Compound; Symmetry; System; Method; Result; expt.
γ′-vanadium pentoxide; Pnma, No. 62; -; r2SCAN meta-GGA; "density 3.13 g/cm³; energy above competing phases 19 meV/atom; cohesive energy 5.82 eV/atom"; "V2O5 (Pmmn): cohesive energy = 5.6292 eV per atom (0 K); V2O5 (shcherbinaite, Pmmn): density = 3.36 g/cm³ (synthetic)"
(01-18) TiV2C2 surface; R-3m, No. 166; -; r2SCAN meta-GGA; surface energy 2.48 J/m²; -
MgZn2Te2Se; P3m1; interstitial H; the study of a defect (r2SCAN+rVV10, against HSE06's band edges); defect's formation energy in mid-gap, under the growth that favours it 1.57 eV; -
LaCo2Al9; P6/mmm; (20-21) surface, no spin; r2SCAN meta-GGA; surface energy 1.31 J/m²; -
CdZn3In4Ge4N12; P1, No. 1; -; r2SCAN meta-GGA; energy of formation -0.17 eV per atom; -
Hf5Tl2B8; P-6m2, No. 187; -; r2SCAN meta-GGA; "elongation of the equilibrium shape 1; flatness of the equilibrium shape 5.85; share of the equilibrium shape on its main form of face 75 %; mean surface energy of the equilibrium shape 0.89 J/m²; formation energy of a 5 nm particle -0.679 eV per atom; sphericity of the equilibrium shape 0.58"; -
Mg12Ga14Sn2Se21S14; P-3; -; HSE06+D3; theoretical band gap 0.76 eV; -
Zn3Ge5Re4O6N10; R3m, No. 160; -; r2SCAN meta-GGA; "shear modulus 126 GPa; Young's modulus 325 GPa"; -
Ti9Fe4Ir3Bi2; Imm2, No. 44; -; r2SCAN meta-GGA; energy of formation -0.45 eV per atom; -
ThOs2P2; P4/nmm, No. 129; -; r2SCAN+rVV10; volume 16.6 Å³ per atom; -
CsCdInS3; C2/c, No. 15; -; r2SCAN+rVV10; "density 4.31 g/cm³; energy above competing phases -2 meV/atom; cohesive energy 3.40 eV/atom"; -
TiFeSb; F-43m, No. 216; double counting: fixed, kelvin: 600; r2SCAN+DMFT at 600 K with a fixed double counting; magnetic ions' share of the states at the poorer edge of the gap by DMFT, taken as 0 if there is no gap or a wide band sets it 0.00 %; -